First-principles data

Ca3Au2Zn2Sb4 [No. 164] was studied in r²SCAN, where its a-axis lattice constant equals 4.586 Å and its c-axis lattice parameter equals 15.55 Å.
Within r²SCAN, CdHg2SSe2 [No. 8] is found to have an a-axis lattice constant of 7.442 Å, a b of 12.90 Å and a c-axis lattice parameter of 7.026 Å.
Pt incorporated on the Ag sublattice (PtAg) in MgIrAgIn [No. 216] (1/8 substitution) was studied in r²SCAN, where its a-axis lattice constant equals 6.470 Å, its ⟨d_NN⟩ (dopant site, 8-fold coordination) equals 2.765 Å and its volume change per atom equals -0.709 %.
Li incorporated on the Ni sublattice (LiNi) (site 1 of 2) in TiCoNi6 [No. 123] (1/24 substitution) was studied in r²SCAN, where its a-axis lattice constant equals 5.020 Å, its c-axis lattice parameter equals 3.518 Å, its ⟨d_NN⟩ (dopant site, 12-fold coordination) equals 2.521 Å and its volume change per atom equals 0.234 %.